Simulation summary

Task: estimate the PBEsol+D3(BJ) result for Al4Ga6P8SbAs (Pm) (remark: doubtful: it includes the strain energy of another functional's geometry).
Answer: mixing enthalpy with respect to R3m Ga3Al2P4As and R3m Ga3Al2P4Sb 0.777 meV per atom